hydroxylated α-cristobalite SiO₂(101) (single silanols, 4.9 OH/nm²), band of the Si-O stretch of OH bonded to Si (mixed with the motion of the slab's own bonds; the lower in wavenumber of 2 such; one mode per cell) at the reacting site before the step O-HfCl3* + H2O2 → O-HfCl2(OOH)* + HCl (earlier: HfCl4 binds at O-H and loses Cl as HCl), 1.6 nm² cell / rev-vdW-DF2 / average length of the stretching bonds: 1.647 Å